Computed values

Calculations on GaP (F-43m) with Ge on 1.56% of the Ga sites (3.9×10²⁰ cm⁻³) (periodic array of neutral dopants, at the undoped r2SCAN lattice, no spin-orbit coupling) with LAK on r²SCAN geometries (remark: not checked against measurements; its carriers are neither clearly free nor bound) yield a theoretical centre of gravity of the majority-spin impurity band in the band gap above the top of the valence band of 2.18 eV, a theoretical E$_{bottom}$(in-gap impurity band, majority spin) − E$_{V}$ of 1.92 eV, a theoretical top of the majority-spin in-gap impurity band relative to the VBM of 2.27 eV, an occupancy of the majority-spin in-gap impurity band of 57 %, an in-gap IB weight on Ge (majority spin, ↑) of 23 % and a weight of the majority-spin in-gap impurity band on the neighbors of Ge of 33 %.

Calculations on the band of the Ir-Si stretch of Si bonded to three C and Ir (mixed with the skeletal bend at Si bonded to three C and Ir; one mode per cell) at the reacting site before the step Cl* + SiMe3* → SiMe3Cl (earlier: SiMe3Cl dissociates at its bond to Cl) on pristine Ir(111) (1.0 nm² per periodic cell) with r²SCAN+rVV10 (remark: not checked against measurements) yield a surface-normal component of the infrared intensity per cell of 13 km/mol.

With rev-vdW-DF2//r²SCAN+rVV10, we obtain for the removal of one surface atom as CO2(g) on diamond(111), with one H on each top C atom, after adsorbing 18.3 O per nm² (0.88 nm² cell) (remark: not checked against measurements; an upper bound) a ΔE$_{rem}$ (minimum over sites found, any ligands supplied by the surface) of 2.19 eV.

With HSE06 ΔSCF on r²SCAN+rVV10 geometries, we obtain for a surface As atom (bonded to 3 Ga and As; 0.2 Å below the adsorbate-free surface's top heavy atom) beside reacted SF6 (split into F3S (with no bond to the surface) and 3 × F (on Ga)) on bare GaAs(110) (coverage 0.74 per nm²) (remark: its lab check passed, but had no case like this; other products may be lower) a ΔE$_{B}$(As 3d5/2) relative to the substrate line of 0.28 eV.

With r²SCAN-D4/SMD//B3LYP-D4, we obtain for the reaction in which the HF$_{2}$⁻ anion, accompanied by the NH$_{4}$⁺ cation, splits the Si–O bond of Si(CH$_{3}$)$_{2}$(OH)–OSi(OH)$_{3}$ (a cluster model of a low-permittivity organosilicate) in water (with 3 extra water molecules treated explicitly, 1 mol L⁻¹ preassembled etchant, via an associative pathway) (remark: this method missed its lab check) a Gibbs free energy of association of the separated reactants into the reactant complex at 25 °C of -4.5 kJ/mol, a relative Gibbs energy of TS1 (Si-F formation, 25 °C, separated reactants taken as zero) of 62.9 kJ/mol, a ΔG(INT) vs. separated reactants (adduct, 25 °C) of 53.1 kJ/mol, a free-energy change from the separated reactants to the second transition state (Si–O bond scission accompanied by hydrogen transfer) at 25 °C of 55.3 kJ/mol and a ΔG(separated reactants → product complex) at 25 °C of 4.8 kJ/mol.

Calculations on ruthenium substituting for aluminum at the coincidence interface between Al-terminated θ-CuAl$_{2}$(001) and O-terminated α-quartz SiO$_{2}$(0001) (1 solute per 1.08 nm², 3:5 surface unit cell match, twist angle 15°, SiO$_{2}$ strain 3.5% and -0.4%) with PBEsol (remark: not checked against measurements; an idealized interface, with no sites tried inside the SiO2; the partner has distorted; a lower, rearranged form isn't counted; may depend strongly on the coverage; the solute relaxes over 1 Å off that site) yield a segregation energy at the most stable site, relative to a substitutional site in bulk CuAl$_{2}$ (negative = favorable segregation) of -0.67 eV.

Calculations on the Na-Au pair (Na$_{\mathrm{i}}$–Au$_{\mathrm{Si}}$) in diamond cubic silicon (charge -1, spin 1/2, about C1 symmetry, nucleus: Na with 9 Si at 2.52 to 2.78 Å and 1 Au at 2.57 Å, part of the defect, 2.77 Å from the atom with the most spin) with HSE06 (remark: the isotropic part lacks core polarization) yield a principal ²³Na hyperfine coupling constant (smallest in magnitude) of 0.06 MHz, a principal component of the sodium-23 hyperfine interaction with the second-largest magnitude of -4.25 MHz and an A(²³Na) principal component of largest magnitude of -4.80 MHz.

Calculations on the complexation reaction [Cu(C$_{2}$H$_{3}$O$_{2}$)$_{2}$(H$_{2}$O)$_{3}$] + C$_{2}$H$_{3}$O$_{2}$⁻ → [Cu(C$_{2}$H$_{3}$O$_{2}$)$_{3}$(H$_{2}$O)$_{2}$]⁻ + H$_{2}$O in water (ligand, in any protonation state: acetate) with ωB97M-V/SMD//B3LYP-D4 with 12 explicit outer waters (remark: this method missed its lab check; the method's mean absolute error on like measurements is 2.5 log units) yield a log10 of the complex formation constant at 25 °C of 2.6 and a standard Gibbs energy of reaction (Δ$_{r}$G°) at 25 °C of -14.9 kJ/mol.

With HSE06 on r²SCAN geometries, we obtain for a Zn atom (bonded to 4 O; 3.23 Å from the defect) at an O vacancy with one H 2.3 Å away (charge -1; as H on metal; the missing O was bonded to 2 Ga and 1 Zn; the metals nearest to the vacant site are Ga at 1.6 Å, Ga at 1.8 Å, Zn at 2.5 Å, Zn at 2.9 Å and Zn at 3.3 Å) in amorphous Ga-Zn oxide (Ga:Zn = 1:5) (remark: such values missed their lab check; a learned potential made the glass; metals trap two of the electrons, and in HSE06 such forms are almost never as stable as charge +1) a QCC C_Q for Zn-67 of 22.7 MHz.

Calculations on the band of the antisymmetric Si-N stretch of N bonded to Hf and two Si (one mode per cell) at the reacting site after the step N-HfCl3* + N2H4 → N-HfCl2(NHNH2)* + HCl (earlier: HfCl4 binds at N-H and loses Cl as HCl) on (0001) face of beta-Si$_{3}$N$_{4}$ carrying 6.0 NH$_{2}$ sites and 6.0 NH sites per nm² (1.5 nm² per periodic cell) with rev-vdW-DF2 (remark: the product may have lower forms) yield an avg. bond length (stretching bonds) of 1.709 Å.

Calculations on the reaction O-GaMe2* + tBuOH → O-GaMe(OtBu)* + CH4 (co-reactant's ligand exchange; following O-H* + GaMe3 → O-GaMe2* + CH4; the grafted Ga is bonded to one O and one OH of the surface) on α-cristobalite SiO2(101) with 4.9 single silanols per nm² (1.63 nm² cell) with transition-state theory on rev-vdW-DF2//r²SCAN+rVV10 (remark: r2SCAN+rVV10 missed its lab check on barriers) yield a log10(k$_{f}$/s⁻¹) at 100 °C starting from the adsorbed pre-reaction complex of -0.3, a log10(k$_{f}$/s⁻¹) at 200 °C starting from the adsorbed pre-reaction complex of 2.4, a log10(k$_{f}$/s⁻¹) at 300 °C starting from the adsorbed pre-reaction complex of 4.2 and a log10(k$_{f}$/s⁻¹) at 400 °C starting from the adsorbed pre-reaction complex of 5.5.

With B3LYP-D4/C-PCM, we obtain for transition state 1 of aqueous Ge-Si bond cleavage in Ge(SiH$_{3}$)$_{2}$(OH)-SiH$_{3}$, modelling SiGe, by OH⁻ as the attacking anion with N(CH$_{3}$)$_{4}$⁺ as the cation (3 further explicit waters, etchant at 1 mol/L, its parts already together, associative path; at this point: Ge-O forms and H transfer) a Ge–Si_LG distance (LG: leaving group) of 2.398 Å, a magnitude of the imaginary wavenumber of 310 1/cm, a length of the forming Ge–O bond of 2.752 Å and an angle between the forming bond and the leaving-group bond of 76 degrees.

With rev-vdW-DF2, we obtain for an ordered monolayer of the aminosilane C15H36N2Si (O-H* + R-SiMe2(NMe2) → O-SiMe2R* + HNMe2, R = 11-aminoundecyl) on 4H-SiC(0001), with one OH on each top Si atom (2.04 molecules per nm², 1 per cell) (remark: this kind of calculation missed its lab check; on the hexagonally stacked one of this polytype's two terraces; such changes were mostly too negative; the uncoated slab has two close forms, which differ in work function) a coating-induced vacuum level shift without band bending of -0.21 eV.

Calculations on the Co(CO)$_{3}$(NO)* → Co(CO)$_{2}$(NO)* + CO* step on Si-terminated CoSi$_{2}$(111) already holding 5.4 CH$_{3}$* per nm² (slab cell with a surface area of 1.12 nm²) with RPBE//rev-vdW-DF2 (remark: the surface itself rearranges; the reactant is unbound in this method, so this means little) yield an activation energy from the adsorbed reactant of 0.87 eV.

With r²SCAN with HSE06 band edges, we obtain for Rh on Al's site in InAl3P4 [P-43m] (an ordered alloy) (remark: a charge may not be stable) a highest stable charge q of 2 e.

With r²SCAN+rVV10, we obtain for a neutral N atom on Sb's site in bare GaSb(110) (in-plane supercell area 1.58 nm²) a mean bond distance from N in the top atomic layer to neighbouring host atoms of 1.91 Å, an avg. N-host bond length (N in atomic layer 2) of 2.04 Å, a mean distance from N in the third atomic layer to its bonded host neighbours of 2.07 Å, a mean N–host nearest-neighbor distance in the fourth atomic layer of 2.07 Å and an average bond length between a N atom in the sixth atomic layer and its host neighbors of 2.08 Å.

With RPBE//rev-vdW-DF2, we obtain for AlH$_{2}$F on Al-terminated D0₂₃-ZrAl$_{3}$(110) (remark: the same calculation in rev-vdW-DF2 missed its lab check) an adsorption energy (negative values indicate binding) of -1.61 eV and a formation energy relative to Al(s), HF(g) and H$_{2}$(g) of -2.02 eV.

Calculations on layered hexagonal AlN alloyed with Zn and Ti (8.33% and 8.33% of the cation sublattice, respectively), flat layers imposed (Al$_{40}$Zn$_{4}$Ti$_{4}$N$_{48}$ SQS supercell, one configuration, coherent with wurtzite (0001) at +1% biaxial strain) with r²SCAN+rVV10 yield an effective coordination number (ECN) of Al of 3.7, a mean bond length of aluminum atoms of 1.854 Å, an effective coordination number (ECN) of Zn of 3.6, a mean bond length of zinc atoms of 1.949 Å, an effective coordination number (ECN) of Ti of 4.1 and a mean bond length of titanium atoms of 1.911 Å.

Calculations on thermal ALD of Ru on Ru(10$\bar{1}$1) using Ru(acac)3 and O$_{2}$ (doses: 10 Pa for 2 s then 100 Pa for 10 s, with 5 s purges, acac: acetylacetonate) with a mean-field microkinetic model on r²SCAN+rVV10//rev-vdW-DF2 (worse than guessing on published processes) (remark: this model missed its lab check; the precursor already loosens a ligand as it lands; the model has no sink for the precursor's carbon, so any that stays limits growth; saturation is unsure, as dense layers rebuild the surface; no growth of Ru, with solid RuO2 favoured; that may be false, as this functional puts deposition too far uphill) yield a net Ru deposition per ALD cycle at 100 °C of 0.00 atoms/nm².

With HISS, we obtain for a C dangling bond (backed by three C) near the interface of SiO2 on diamond(111) (0.7 Å into the diamond from interface 1, total charge 0, reaction: C• + HF → C-F + H) (remark: one path at one site in one model; not checked against measurements) a forward energy barrier of 3.43 eV, a reverse activation energy of 1.28 eV and an energy difference between final and initial states, E$_{f}$ − E$_{i}$ of 2.14 eV.

Calculations on SiH$_{3}$Cl adsorbed on O-precovered (17.0 nm⁻²) Si-terminated Mo$_{3}$Si(110) (slab cell with a surface area of 1.35 nm²) with rev-vdW-DF2 (remark: this method missed its lab check on clean surfaces; the surface itself rearranges; the layer rearranges into a lower form than its reference; it may split as it lands; the search may have missed a lower arrangement of the layer; may include a further rebuilding of the surface; it binds differently on the clean surface) yield an adsorption energy relative to that on the clean surface (positive = destabilized) of 1.23 eV.

Calculations on a bilayer of H-WSeTe (Se-W-Te from the bottom) on H-WSeTe (Te-W-Se from the bottom) sliding from AbA BaB to AbA CbC stacking (sites lettered from the bottom, anions in capitals) with LDA (remark: not checked against measurements; the LDA lacks long-range dispersion) yield a binding energy between AbA BaB-stacked layers of 13.75 meV/Å².

With ωB97X-D3(BJ), we obtain for the reactant complex of the gas-phase insertion Mo((CH3)3CN)2Cl2 + SiCl2 → Mo((CH3)3CN)2(SiCl3)Cl (singlet state) a Mo-Cl internuclear distance for the bond broken in going from reactants to products of 2.48 Å, a Mo-Cl MBO (bond broken on reaction) of 0.58, a d(Mo–Si) for the bond formed by the reaction of 3.60 Å, a MBO(Mo–Si) for the bond formed during the reaction of 0.02, a d(Si–Cl) for the bond formed by the reaction of 2.32 Å and a MBO(Si–Cl) for the bond formed during the reaction of 0.65.

With r2SCAN, we obtain for a Ga atom (bonded to 4 O; 3.92 Å from the defect) at an O vacancy with one H 2.8 Å away (charge -1; as H on metal; the missing O was bonded to 3 In; the metals nearest to the vacant site are In at 1.9 Å, In at 2.0 Å, In at 2.5 Å, In at 3.1 Å and In at 3.2 Å) in amorphous In-Ga-Zn oxide (In:Ga:Zn = 4:2:3) (remark: such values missed their lab check; a learned potential made the glass; metals trap two of the electrons, and in HSE06 such forms are almost never as stable as charge +1) a gallium-71 quadrupolar coupling C_Q of 17.3 MHz and a quadrupolar asymmetry parameter η$_{Q}$ of 0.89.

Calculations on NO adsorbed on bare rutile SnO2(110) (coverage 0.78 per nm², intact) with r²SCAN+rVV10 (remark: a self-trapped state could be lower; the gap nearly closes, so it's sensitive to the cell and method) yield a nonlocal vdW term of the adsorption energy of -0.13 eV, a zero-point energy change upon adsorption (ΔZPE) of 0.06 eV and a largest harmonic wavenumber of the adsorbed species of 1861 1/cm.

Calculations on an O atom (neighbours Ga at 1.85 Å (which has 4 O), Zn at 1.96 Å (3 O), In at 2.06 Å (5 O), Zn at 2.43 Å (6 O); 2.9 Å from the defect) at an O vacancy holding two H (charge 0; as two H on metals; the missing O was bonded to 1 In and 2 Zn; nearest metals Zn at 2.0 Å, In at 2.0 Å, Zn at 2.3 Å, In at 3.2 Å and Ga at 3.5 Å) in amorphous InGaZnO_x (In/Ga/Zn molar ratio 3/1/2) with HSE06 on r²SCAN geometries (remark: such values missed their lab check; a learned potential made the glass; the sign means little, as η is near 1) yield a ¹⁷O QCC (C_Q) of 3.55 MHz and a quadrupolar asymmetry parameter η$_{Q}$ of 0.86.

With LDA on r²SCAN+rVV10 geometries, we obtain for a shorted capacitor of polar (Pca21) Hf0.5Zr0.5O2 (001) between Ti-ended TiN(111) electrodes (8 cation planes thick, ordered alloy, rock-salt TiN strained to fit the film, single domain, polarization counted from cubic fluorite, with Ge in place of all the outermost cations at its top interface) (remark: not checked against measurements; an interface reacted; such voltages were far off in lab checks, mostly with the wrong sign) a (φ$_{n}$^top − φ$_{n}$^bottom)/e at zero displacement field of 1.44 V.

With LAK on r²SCAN geometries, we obtain for an In atom (bonded to 6 O; 3.01 Å from the defect) at an O vacancy with one H 4.3 Å away (charge -1; as H on metal; the missing O was bonded to 2 In and 1 Ga; the metals nearest to the vacant site are In at 1.8 Å, In at 2.0 Å, In at 2.2 Å, In at 2.3 Å and In at 3.8 Å) in In-Ga-O in the amorphous phase (In:Ga at. ratio 2:1) (remark: such values missed their lab check, which had only other elements; a learned potential made the glass; it may ionize in a larger cell; metals trap two of the electrons, and in HSE06 such forms are almost never as stable as charge +1) a ¹¹⁵In nuclear quadrupole coupling constant (C_Q) of -235 MHz.

With rev-vdW-DF2, we obtain for the band of the bend of OH bonded to two Al (mixed with the Mo-F stretch of F bonded to Mo; the 4th highest in wavenumber of 4 such; one mode per cell) at the reacting site before the step O-H* + O-MoF5* → (O)2MoF4* + HF (earlier: MoF6 binds at O-H and loses F as HF) on (0001)-oriented α-Al$_{2}$O$_{3}$ with a hydroxylated surface (15.3 bridging OH sites/nm²) (1.4 nm² per periodic cell) (remark: such values missed their lab check in r2SCAN+rVV10; less sure, as it couples to atoms that were held) a vibrational frequency in the harmonic approximation of 707 1/cm.

Calculations on a Ga atom (bonded to 4 O; 2.54 Å from the defect) at interstitial H (charge -1; as H on metal; nearest metals Zn at 1.6 Å, Zn at 1.9 Å, Ga at 2.5 Å, Zn at 2.6 Å and Ga at 3.0 Å) in amorphous InGaZnO_x (In/Ga/Zn molar ratio 1/1/2) with r2SCAN (remark: such values missed their lab check; a learned potential made the glass; usually not the lowest form at this charge) yield a gallium-71 quadrupolar coupling C_Q of -22.2 MHz and a quadrupolar asymmetry parameter η$_{Q}$ of 0.71.

Calculations on an In atom (bonded to 6 O; 3.99 Å from the defect) at an O vacancy holding one H (charge -1; as H on metal; the missing O was bonded to 3 In and 1 Zn; nearest metals In at 1.6 Å, In at 2.0 Å, Zn at 2.3 Å, In at 2.7 Å and In at 3.6 Å) in In-Zn-O in the amorphous phase (In:Zn at. ratio 1:3) with r2SCAN (remark: not checked against measurements; a learned potential made the glass; it may ionize in a larger cell; metals trap two of the electrons, and in HSE06 such forms are almost never as stable as charge +1; without the cell's charged background, about 0.2 eV higher per unit of positive charge; with the core hole its sign may differ) yield an initial-state contribution to the In 1s binding energy shift from the average over In atoms in the defect-free film of -0.52 eV and a ΔE$_{B}$(In 1s, initial state) with respect to the same site in the defect-free cell of 0.05 eV.

Calculations on a Br interstitial defect (Br$_{\mathrm{i}}$) in trinickel aluminide [Pm$\bar{3}$m] (p(HBr) = p(H$_{2}$) = 1 bar, assuming no compound formation) with RPBE on rescaled r²SCAN geometries (remark: not checked against measurements; run without spin, though r2SCAN would give the crystal moments; the small cell strains the interstitial, raising its energy) yield a log10 of the bromine solubility (atoms per host atom) at 100 °C of -87.2, a log10 of the bromine solubility (atoms per host atom) at 400 °C of -50.8 and a log10 of the bromine solubility (atoms per host atom) at 800 °C of -33.8.